Simulation summary

CsYNiCl6 (P312); r2SCAN+U+rVV10 shifted to the HSE06 gap; long-wavelength index of refraction 1.66; electronic contribution to the dielectric constant 2.76; n(589 nm) 1.69; Δn (long-wavelength limit) 0.012; birefringence at a wavelength of 589 nm 0.014; V_d 39
tetragonal SrAg2Sb2 (#129); hybrid DFT (HSE06); calculated band gap with SOC 0.00 eV
monoclinic SrIr2Sb2 (#11); DFT (r2SCAN); interband contribution to ε_2 at 0.5 eV 54; interband contribution to ε_2 at 0.75 eV 39; interband contribution to ε_2 at 1 eV 34; interband contribution to ε_2 at 1.25 eV 27; interband contribution to ε_2 at 1.5 eV 21; interband contribution to ε_2 at 2 eV 13
Cs3RbCu2F9 (P-3m1); DFT (r2SCAN); net magnetic moment μ 0.00 μB per atom
Au4Ga3Sb3 (P3m1); DFT (r2SCAN); compression modulus 85 GPa
orthorhombic Y6Ir5Au (#65); DFT (r2SCAN); Y 4d contribution to N(E_F) in states per eV per Y atom 0.30; Ir 5d contribution to N(E_F) in states per eV per Ir atom 0.43; Au 5d contribution to N(E_F) in states per eV per Au atom 0.094
SrIr2Ge2 (I4/mmm); DFT (r2SCAN); plasma energy 4.03 eV; square root of the mean-square Fermi velocity 7.14 ×10⁵ m/s; bulk resistivity × electron mean free path 22.4 ×10⁻¹⁶ Ω m²; ω_p,min 3.45 eV; plasma frequency along the direction where it is highest 4.98 eV; ρλ along the most favorable axis 16.4 ×10⁻¹⁶ Ω m²
tetragonal Ca4GeAs (#123); DFT (r2SCAN); unscreened plasma energy of the conduction electrons 2.61 eV; minimum unscreened ħω_p over polarizations 2.52 eV; lowest plasmon frequency 0.89 eV; transparency window width above the plasmon energy 0.56 eV; percentage of solar radiation absorbed by an opaque slab 70 %; luminous transmittance of a 10 nm thick film 53 %
Nb4WMo5 (P4/mmm); DFT (r2SCAN); Nb 4d contribution to N(E_F) in states per eV per Nb atom 0.38; W 5d contribution to N(E_F) in states per eV per W atom 0.25; Mo 4d contribution to N(E_F) in states per eV per Mo atom 0.54
monoclinic NaYb(SO4)F (#15); hybrid DFT (HSE06); calculated minimum direct energy gap 1.90 eV; calculated band gap with SOC 1.29 eV; calculated smallest same-k valence-to-conduction gap with SOC 1.29 eV
tetragonal Pt2MnAl (#123); DFT (r2SCAN); d_NN(Pt–Al) 2.69 Å; d_NN(Pt–Mn) 2.69 Å
Li2PuAu2Sb2 (R-3m); DFT (r2SCAN); enthalpy of formation -0.68 eV/atom
rhombohedral Tl2NpW3O12 (#166); hybrid DFT (HSE06); calculated minimum direct energy gap 2.48 eV
rhombohedral BaSr8As6 (#148); r2SCAN+rVV10; Bader volume averaged over Ba sites 29.0 Å^3; Bader volume averaged over Sr sites 21.9 Å^3; Bader volume averaged over As sites 48.7 Å^3
orthorhombic MnAu3Ga (#63); DFT (r2SCAN); cell volume per atom 16.7 Å3/atom
Sr2PdHfO6 (P21/c); r2SCAN shifted to the HSE06 gap; threshold energy for direct absorption of 1 per micrometer 3.21 eV; calculated energy difference ΔE (absorption onset minus band gap) 0.15 eV; threshold energy for direct absorption of 10 per micrometer 3.56 eV; coefficient of direct absorption for 589 nm light 0.00 per μm; photovoltaic efficiency limit of a 0.5 μm film from direct optical transitions 2.8 %
Sr2Pd5Si3 (Ibam); DFT (r2SCAN); interband contribution to ε_2 at 0.5 eV 110; interband contribution to ε_2 at 0.75 eV 59; interband contribution to ε_2 at 1 eV 34; interband contribution to ε_2 at 1.25 eV 25; interband contribution to ε_2 at 1.5 eV 22; interband contribution to ε_2 at 2 eV 11
orthorhombic MgHf (#59); DFT (r2SCAN); plasma energy 2.53 eV; square root of the mean-square Fermi velocity 3.37 ×10⁵ m/s; bulk resistivity × electron mean free path 29.0 ×10⁻¹⁶ Ω m²; ω_p,min 1.68 eV; plasma frequency along the direction where it is highest 3.13 eV; ρλ along the most favorable axis 20.1 ×10⁻¹⁶ Ω m²
monoclinic Tl3Cu4USe6 (#14); DFT (r2SCAN); U-projected spin moment magnitude from a calculation with spin-orbit coupling 1.35 μ_B
CuNb4C2S4 (P3m1); r2SCAN+rVV10; interband ε_2 averaged over 800–2500 nm 15
orthorhombic Y2Sc3In4 (#62); DFT (r2SCAN); number of 4d electrons per yttrium atom in filled states 1.9; occupied Y 4d band centre relative to E_F -1.48 eV; number of 3d electrons per scandium atom in filled states 1.7; occupied Sc 3d band centre relative to E_F -1.13 eV; number of 5s electrons per indium atom in filled states 1.2; occupied In 5s band centre relative to E_F -5.57 eV
orthorhombic Sr3In4 (#71); DFT (r2SCAN); plasma energy 3.88 eV; square root of the mean-square Fermi velocity 6.67 ×10⁵ m/s; bulk resistivity × electron mean free path 23.1 ×10⁻¹⁶ Ω m²; ω_p,min 1.87 eV; plasma frequency along the direction where it is highest 5.82 eV; ρλ along the most favorable axis 11.1 ×10⁻¹⁶ Ω m²
Na2Ni2RuO6 (C2/m); hybrid DFT (HSE06); calculated band-gap energy 1.68 eV
tetragonal Y4Ga2C (#139); DFT (r2SCAN); interband contribution to ε_2 at 0.5 eV 16; interband contribution to ε_2 at 0.75 eV 19; interband contribution to ε_2 at 1 eV 24; interband contribution to ε_2 at 1.25 eV 21; interband contribution to ε_2 at 1.5 eV 27; interband contribution to ε_2 at 2 eV 21